{"compound": "AgSe3SrY", "space_group": "P21/m", "method": "DFT (PBEsol)", "average volume per atom [Å³/atom]": 25.3}
{"compound": "Mg5La4Y", "space_group": "P4/mmm", "system": "(101) surface, 11.4 Å film", "method": "r2SCAN meta-GGA", "average nearest-neighbor distance [Å]": 3.364, "slab thickness between the outermost nuclei [Å]": 10.42, "separation of the closest pair of atoms [Å]": 3.249}